Computed values

We ran r2SCAN+rVV10//rev-vdW-DF2 on the conversion of adsorbed (CH3)3CNH and adsorbed oxygen into adsorbed (CH3)3CN and adsorbed OH on Mo(110) (remark: the same calculation in rev-vdW-DF2 missed its lab check) and found that its barrier height from the separately adsorbed reactants is 0.95 eV.
When the reaction Ru(Me-amd)* + O* → Ru* + CH3NC(CH3)(O)NCH3* on Ru(10-11) (Me-amd: N,N'-dimethylacetamidinate) is calculated with RPBE//rev-vdW-DF2, the barrier height from the separately adsorbed reactants is 2.30 eV.